Calculated properties

[harmonic transition-state theory on rev-vdW-DF2] the reaction SiH2Cl2* → SiH2Cl* + Cl* on Ni/Si-terminated NiSi(111) precovered with 1.9 (EtCp) per nm², 1.54 nm² cell (remark: this method missed its lab check on clean surfaces' barriers; an adsorbed state may be short-lived; only an estimate, as no saddle converged): log10 of the forward rate constant in s⁻¹ (200 °C) = 11.7, log10 of the forward rate constant in s⁻¹ (300 °C) = 11.6, log10 of the forward rate constant in s⁻¹ (400 °C) = 11.6